First-principles data

surface of dried amorphous SiO2, with exposed Si atoms under strain and 1.4 free OH per square nanometre, C atom (bonded to O and 2 C) of intact adsorbed acetone, adsorbate coverage of 0.69 per nm² / r²SCAN+rVV10 (remark: one small patch, and a learned potential made the glass; the surface is metastable, as it has a lower form; at best metastable, as a reacted form is lower) / bond length C-O 1.25 Å / shortest bond length C-C 1.47 Å / longest bond length C-C 1.48 Å / height above the adsorbate-free surface's top heavy atom 0.9 Å
adsorbed CoI2 on Si-terminated CoSi2(111) / detailed balance with unit sticking on RPBE//rev-vdW-DF2 (remark: the same calculation in rev-vdW-DF2 missed its lab check on binding energies) / log10 of the desorption rate constant in s⁻¹ (200 °C) -9.5 / log10 of the desorption rate constant in s⁻¹ (300 °C) -4.8 / log10 of the desorption rate constant in s⁻¹ (400 °C) -1.5
[Cu(C5HF6O2)(H2O)2]⁰(aq), distorted tetrahedral, singlet, ligand bound by 2 carbonyl O; ligand, in any protonation state: hexafluoroacetylacetonate / B3LYP-D4/C-PCM with no outer waters / shortest bond length from Cu to the ligand's carbonyl O 2.065 Å / longest bond length from Cu to the ligand's carbonyl O 2.082 Å / shortest bond length from Cu to water 2.098 Å / longest bond length from Cu to water 2.214 Å
wurtzite zinc oxide / r²SCAN + 3- and 4-phonon and isotope scattering (remark: not checked against measurements; the longest shear waves are probably too slow) / mean phonon scattering rate at 300 K (0.5 THz) 6.0 ns⁻¹ / mean phonon scattering rate at 300 K (1 THz) 10 ns⁻¹